Simulation summary

ZnIn3AsSe4 (P1), P1 order with 39% unlike pairs
functional: LAK
remark: doubtful: it includes the strain energy of another functional's geometry
energy of formation: -0.71 eV per atom

AgAu (Pmma)
functional: HSE06
remark: doubtful: it includes the strain energy of another functional's geometry
energy of formation: -0.05 eV per atom
experiment: Ag0.5Au0.5 (alloy, Fm-3m): formation enthalpy = -0.95 kcal/mol, or -0.0412 eV/atom (solid solution)

AgCl3Mg (P-31m)
functional: PET-OMAD-S (machine-learned potential)
energy of formation: -1.30 eV per atom

Ba3NiO4 (R-3c)
functional: r²SCAN
energy of formation: -2.42 eV per atom

GaGeY (P63/mmc)
functional: AM05
remark: doubtful: it includes the strain energy of another functional's geometry
energy of formation: -0.66 eV per atom

Mg2O5W (Cmcm)
functional: r²SCAN
energy of formation: -2.69 eV per atom

Pt2ZnGa2 (P-3m1)
functional: PET-OMat-S (machine-learned potential)
energy of formation: -0.58 eV per atom

Cu2Ge2SSe3 (Cmmm)
functional: PBEsol
energy of formation: -0.14 eV per atom

CoSmSn (P4/nmm)
functional: PET-OMat-S (machine-learned potential)
energy of formation: -0.47 eV per atom

Al3MnSr (Pm-3m)
functional: HSE06
energy of formation: 0.09 eV per atom

Ag2AlInSTe3 (P1)
functional: r²SCAN
energy of formation: -0.47 eV per atom

magnesium metagermanate (P21/m)
functional: r2SCAN+D3(BJ)
energy of formation: -2.37 eV per atom
experiment: MgGeO3 (phase not stated): formation enthalpy = -1208.3 kJ/mol (298 K)